tetragonal MnCuZn6 (space group P4/mmm) (+2% biaxial strain in (001), no Poisson relaxation) was studied in r²SCAN+rVV10, where its net magnetic moment equals 0.4 μB per atom. cubic MnPd2Ga (space group Fm-3m) was studied in HSE, where its net magnetic moment equals 1.2 μB per atom. Within r²SCAN, AlFeB2O6 (space group R-3) (remark: not the ground state) is found to have a net magnetic moment of 0.5 μB per atom. Within r²SCAN+rVV10, TaNiAl (space group P-6m2) (on the lattice of TaNiGa) is found to have a net magnetic moment of 0.1 μB per atom. rhombohedral Ni5Pb (space group R32) was studied in GGA-PBEsol, where its net magnetic moment equals 0.1 μB per atom. tau-MnAl (space group P4/mmm) (-1% uniaxial strain along [100]) was studied in HISS, where its net magnetic moment equals 2.0 μB per atom. TiMnRhGe (space group F-43m) (on the lattice of TiMnRhSn) was studied in DFT-LDA, where its net magnetic moment equals 0.0 μB per atom. MgAgAs-type ErPtSb was studied in r²SCAN, where its net magnetic moment equals 1.0 μB per atom. cubic MoCo3 (space group Pm-3m) was studied in r²SCAN, where its net magnetic moment equals 0.3 μB per atom. Within HSE, rhombohedral NiWF6 (space group R-3) is found to have a net magnetic moment of 0.0 μB per atom. Within r²SCAN, orthorhombic TiGe (space group Imm2) (at the lattice parameters of SnGe) is found to have a net magnetic moment of 0.7 μB per atom. monoclinic Ca2CoNi2 (space group C2/m) was studied in GGA-PBEsol (remark: not the ground state), where its net magnetic moment equals 0.0 μB per atom. Within DD-r²SCANH, tetragonal K2MnCl4Br2 (space group I4/mmm) (+2.4% biaxial strain in (001), no Poisson relaxation) is found to have a net magnetic moment of 0.3 μB per atom. Within HSE, antiperovskite Mn4N (P = 3 GPa) is found to have a net magnetic moment of 3.1 μB per atom. Experiment gives Mn4N (Pm-3m) at ambient pressure a saturation moment per atom of 0.2 μB. tetragonal Co8Sn (space group I4/mmm) was studied in r²SCAN, where its net magnetic moment equals 1.6 μB per atom. SnGeMo2O8 (space group Imm2) was studied in HSE (remark: not the ground state), where its net magnetic moment equals 0.3 μB per atom. Within vdW-DF2, rhombohedral Ba2OsBiO6 (space group R-3) (remark: not the ground state) is found to have a net magnetic moment of 0.3 μB per atom. Within HSE, cubic Ni7Hg (space group Fm-3m) is found to have a net magnetic moment of 0.6 μB per atom. Within DFT-LDA, MnCr7 (space group I4/mmm) (remark: doubtful: the run may have ended in a false, metastable or unconverged electronic or spin state) is found to have a net magnetic moment of 0.0 μB per atom. Within rev-vdW-DF2+SOC, tetragonal La2Co2O3S2 (space group I4/mmm) (remark: not the ground state) is found to have a net magnetic moment of 0.6 μB per atom. Within LDA+U, rhombohedral GdScO2 (space group R-3m) (at the lattice parameters of LuScO2) is found to have a net magnetic moment of 1.7 μB per atom. cubic PrFe2 (space group Fd-3m) was studied in HSE (remark: doubtful: the run may have ended in a false, metastable or unconverged electronic or spin state), where its net magnetic moment equals 1.4 μB per atom. rhombohedral CsOsF6 (space group R-3) (-3% [1-100] uniaxial strain) was studied in HSE, where its net magnetic moment equals 0.4 μB per atom. cubic Mn3Ga (space group Fm-3m) was studied in r²SCAN-L, where its net magnetic moment equals 0.0 μB per atom. As measured, Mn3Ga (cubic D0_3, Fm-3m) has a saturation moment per atom of 0.133 μB (film, 300 K, on V-buffered MgO, possible atomic disorder). tetragonal PrCo2B2 (space group I4/mmm) was studied in HSE, where its net magnetic moment equals 0.4 μB per atom. Experiment gives it a saturation moment per atom of 0.6 μB. Within BLYP, Ni4Ag (space group Immm) is found to have a net magnetic moment of 0.4 μB per atom. orthorhombic SrCaFe4Ge4 (space group Cmmm) was studied in optB88-vdW, where its net magnetic moment equals 0.6 μB per atom. CrS (space group P63/mmc) was studied in r²SCAN+SOC (remark: not the ground state), where its net magnetic moment equals 2.0 μB per atom. tetragonal MnTe (space group I-4m2) was studied in GGA-PBEsol, where its net magnetic moment equals 0.0 μB per atom. Within r²SCAN+rVV10, cubic NiRu (space group Pm-3m) (at the lattice parameters of NiMn) is found to have a net magnetic moment of 0.0 μB per atom. Within HISS, tetragonal V2MoWO10 (space group P-4) (remark: not the ground state) is found to have a net magnetic moment of 0.1 μB per atom. Na3MnH6 (space group R-3) was studied in r²SCAN+rVV10, where its net magnetic moment equals 0.2 μB per atom.